First-principles data

We ran r2SCAN meta-GGA on hexagonal CsHfTe3 (No. 194) and found that its net spin moment is 0.0 Bohr magnetons per atom.

When trigonal Sc4Ag2ZnSn2 (No. 164) is calculated with r2SCAN meta-GGA, the net spin moment is 0.3 Bohr magnetons per atom.

When monoclinic HfSeS2 (No. 6) is calculated with HSE06+D3, the net spin moment is 0.0 Bohr magnetons per atom.

We ran r2SCAN+D3 on monoclinic Mg(HSO4)2·H2O (No. 13) and found that its net spin moment is 0.0 Bohr magnetons per atom.

We ran r2SCAN+U on CoGa2F9 (C2/m) and found that its net spin moment is 0.0 Bohr magnetons per atom.

We ran r2SCAN meta-GGA on TiNbO4 (Cmmm) and found that its net spin moment is 0.1 Bohr magnetons per atom.

When hexagonal GdHSe (No. 187) is calculated with r2SCAN meta-GGA, the net spin moment is 0.0 Bohr magnetons per atom.

When KMoO3 (Pm-3m) is calculated with rev-vdW-DF2, the net spin moment is 0.0 Bohr magnetons per atom.

We ran r2SCAN+rVV10 on monoclinic Cr2H(NH2)5 (No. 6) and found that its net spin moment is 0.0 Bohr magnetons per atom.

When tetragonal CsCuMoSe4 (No. 82) is calculated with r2SCAN+rVV10, the net spin moment is 0.0 Bohr magnetons per atom.

We ran r2SCAN meta-GGA on rhombohedral Ni3Hg2S2 (No. 166) and found that its net spin moment is 0.0 Bohr magnetons per atom.

When orthorhombic NaOH·2H2O (No. 25) is calculated with r2SCAN+rVV10, the net spin moment is 0.0 Bohr magnetons per atom.

We ran r2SCAN meta-GGA on tetragonal CaIr2Be2 (No. 129) and found that its net spin moment is 0.0 Bohr magnetons per atom.

When tetragonal Y4MgPt4Sn (No. 127) is calculated with r2SCAN meta-GGA, the net spin moment is 0.0 Bohr magnetons per atom.

We ran r2SCAN meta-GGA on rhombohedral SrLaMgRuO6 (No. 146) and found that its net spin moment is 0.0 Bohr magnetons per atom.

When rhombohedral LuI3 (No. 148) is calculated with HSE06+D3, the net spin moment is 0.0 Bohr magnetons per atom.

We ran r2SCAN meta-GGA on hexagonal Ta4GeAs3 (No. 187) and found that its net spin moment is 0.0 Bohr magnetons per atom.

When tetragonal EuNb4O6 (No. 123) is calculated with r2SCAN meta-GGA (remark: the magnetic order is undecided), the net spin moment is 0.6 Bohr magnetons per atom.

We ran r2SCAN meta-GGA on orthorhombic ZrCoGaAl4 (No. 25) and found that its net spin moment is 0.0 Bohr magnetons per atom.

We ran r2SCAN meta-GGA on CsAgBr3 (I4/mcm) and found that its net spin moment is 0.0 Bohr magnetons per atom.

We ran r2SCAN meta-GGA on orthorhombic Li2O2·2H2O (No. 71) and found that its net spin moment is 0.0 Bohr magnetons per atom.

When orthorhombic Ag7V2O2Br9 (No. 71) is calculated with r2SCAN+U+rVV10, the net spin moment is 0.0 Bohr magnetons per atom.

We ran r2SCAN meta-GGA on hexagonal Mg2Al (No. 189) and found that its net spin moment is 0.0 Bohr magnetons per atom.

We ran r2SCAN meta-GGA on KGdZr4S6 (P-3m1) and found that its net spin moment is 0.0 Bohr magnetons per atom.